Simulation summary

In experiments on InGaO3 (C2/m), the band gap is 3.3 eV (β-Ga2O3 type, approximate).
Task: estimate the r²SCAN0 result for monoclinic InGaO₃.
Answer: calculated widest gap in the density of states around E_F 4.576 eV and calculated highest occupied to lowest unoccupied eigenvalue gap 4.576 eV

Q: What does PBE+D3(BJ) give for a freestanding sheet of WMo₃SeTe₇ (Pm, monoclinic) (1L nanosheet)?
A: The mean nearest-neighbour (NN) spacing is 2.704 Å, the separation of the outermost nuclei along the surface normal is 10.61 Å, the lattice parameter a is 3.429 Å and the b-axis length is 6.226 Å.

Task: estimate the optB88-vdW result for TiNb₂Co₄Al₅ (Pm, monoclinic) (remark: doubtful: it includes the strain energy of another functional's geometry).
Answer: formation energy referenced to the Pm phases of Ti₃Co₄Al₅ and Nb₃Co₄Al₅ -6.792 meV per atom

Task: estimate the DFT (PBEsol) result for the (010) surface of ScInN2 (C2/m) (6.5 Å film).
Answer: valence band maximum below the vacuum level 4.4 eV

Task: estimate the vdW-DF-cx result for the (1 0 0) TiNbO₄ surface (Cmmm, orthorhombic) (13.2 Å thin film).
Answer: mean density of states in a window of roughly ±0.2 eV centred on E_F 0.444 states/eV per atom

Q: What does PBEsol+D3 give for a (1 1 1) slab of gray tin (Sn) (11.3 Å thick hydrogen-passivated film)?
A: The valence band maximum below the vacuum level is 4.4 eV.

Q: What does DFT (PBE) give for the (1 1 0) thortveitite-type Cu₂P₂O₇ surface (10.4 Å thin film)?
A: The maximum spin magnetic moment on a single atom is 0.649 Bohr magnetons.

Q: What does PBE+D3(BJ) give for ZnHgS₂ (Cm, monoclinic)?
A: The calculated band-gap energy is 0.6 eV.

Q: What does DFT (r2SCAN) give for BiSbSeTe2 (R3m) (remark: doubtful: it includes the strain energy of another functional's geometry)?
A: The ΔH_f is -0.2 eV atom⁻¹.

Q: What does DFT-LDA give for YAl₃O₆ (R3, rhombohedral)?
A: The V/N is 9 Å^3/atom.

Task: estimate the PET-OMat-S (machine-learned potential) result for Sn substituting for Sb in Ga3SbS4 (I4/mmm) (1 in 4).
Answer: substitutional energy -0.6 eV

In the lab, bulk TiO2 (anatase, I41/amd) shows a smallest direct gap of 3.5 eV.
Q: What does DFT (PBE) give for the (0 1 0) TiO₂ surface (Pnma, orthorhombic) (7.5 Å thin film)?
A: The calculated direct gap E_g,dir is 3.408 eV.

Task: estimate the PBE+D3(BJ) result for the (11-20) Al₄P₂AsSb surface (R3m, rhombohedral) (10.0 Å thin film).
Answer: calculated band-gap energy 0.4 eV

Task: estimate the DFT-LDA result for a sheet of WMoSe4 (C2/m) (1 layer) (remark: doubtful: it includes the strain energy of another functional's geometry).
Answer: ΔH_f -0.5 eV atom⁻¹

Task: estimate the PET-OMat-S (machine-learned potential) result for substitutional Br on the S site in 1T-TaS₂ (1 out of 18) (remark: doubtful: it includes the strain energy of another functional's geometry).
Answer: substitutional energy -0.2 eV

Q: What does DFT (PBEsol) give for ScIn₂Cu₃O₆ (C2/m, monoclinic) (remark: doubtful)?
A: The average high-frequency dielectric constant is 5.646 and the direction-averaged n(0) is 2.376.

Task: estimate the DFT-LDA result for the (0 0 1) AlCu surface (C2/m, monoclinic) (13.0 Å thin film).
Answer: vacuum work function 4.7 eV

Task: estimate the RPBE+D3 result for a freestanding sheet of α-SnO (3 ML) (remark: doubtful: it includes the strain energy of another functional's geometry).
Answer: cleavage energy 0.3 J m-2

Task: estimate the PET-OMAD-S (machine-learned potential) result for LaGeSi (F222, orthorhombic).
Answer: V/N 22 Å^3/atom

Task: estimate the DFT (PBEsol) result for the (11-20) Ga₂CO surface (P3m1, trigonal) (6.6 Å thin film).
Answer: vacuum work function 5.2 eV

Q: What does DFT (PBE) give for substitutional Hg on the Ga site in GaAl₃O₆ (R3, rhombohedral) (1 out of 4)?
A: The substitutional energy is 6.5 eV.

Task: estimate the DFT-LDA result for a freestanding sheet of Hf₂ZrSe₆ (P-31m, trigonal) (4 ML).
Answer: valence band maximum below the vacuum level 5.7 eV

Task: estimate the DFT (PBE) result for a freestanding sheet of MnBi₂Se₂Te₂.
Answer: maximum spin magnetic moment on a single atom 4.193 Bohr magnetons

Task: estimate the MACE-MPA-0 (machine-learned potential) result for SnSi₂CGe₂ (Imm2, orthorhombic) (remark: doubtful: it relaxed to a cell whose proportions differ from the given one's by over 8%).
Answer: ΔH_f 0.3 eV atom⁻¹

Task: estimate the PET-OMAD-S (machine-learned potential) result for TaNbP₂ (Pc, monoclinic).
Answer: shear modulus (VRH average) 101.2 GPa, E_VRH 257.6 GPa, highest Gamma-point phonon wavenumber of the calculated cell 396.8 cm⁻¹ and formation energy referenced to the I41md phases of NbP and TaP -2.270 meV per atom

Task: estimate the DFT-LDA result for the (10-10) MgScPtSi surface (P6₃mc, hexagonal) (7.5 Å thin film) (remark: doubtful: it includes the strain energy of another functional's geometry).
Answer: surface formation energy 1.8 J m-2

Q: What does PET-OMAD-S (machine-learned potential) give for HfZr5 (P6/mmm)?
A: The V/N is 22 Å^3/atom.

Task: estimate the DFT-LDA result for neutral Sn on the Se site in a sheet of Sn₂SeS₃ (36-atom supercell, referenced to the pure elements) (remark: doubtful: it includes the strain energy of another functional's geometry).
Answer: energy of formation 1.3 eV

Task: estimate the r²SCAN+rVV10 result for In₂GaN₃ (P3m1, trigonal).
Answer: calculated widest gap in the density of states around E_F 0.239 eV and calculated highest occupied to lowest unoccupied eigenvalue gap 0.239 eV

Task: estimate the DFT (PBEsol) result for GaBNSb (R3m, rhombohedral).
Answer: lattice parameter a 3.465 Å, cell length c 17.34 Å, density ρ 5.978 g/cm³, mean nearest-neighbour (NN) spacing 1.849 Å and separation of the closest pair of atoms 1.541 Å

Task: estimate the TPSS result for a neutral vacant Sc site in ScInGaN₃ (Imm2, orthorhombic) (biaxially strained by -2.4% in the (001) plane (tetragonal {001}), cell of 30 atoms).
Answer: total spin magnetic moment of the cell 3 Bohr magnetons and maximum spin magnetic moment on a single atom 0.509 Bohr magnetons

When bulk C (diamond, Fd-3m) is measured, the smallest direct gap is 7.3 eV.
Task: estimate the HSEsol result for a (10-10) slab of hexagonal diamond (C) (8.7 Å thick hydrogen-passivated film).
Answer: calculated direct gap E_g,dir 2.884 eV